Computed values

Within LAK on r²SCAN geometries, an O atom (bonded to 2 Ga and 1 Zn; 3.53 Å from the defect) at interstitial H (charge -1; as a hydroxyl; nearest metals Ga at 2.3 Å, Zn at 2.6 Å, Ga at 2.7 Å, Ga at 3.0 Å and In at 3.6 Å) in a-InGaZnO₄ (low density, 5.24 g/cc) (remark: such values missed their lab check; a learned potential made the glass; metals trap two of the electrons, and in HSE06 such forms are almost never as stable as charge +1) is found to have a quadrupole coupling C_Q of ¹⁷O of 4.87 MHz.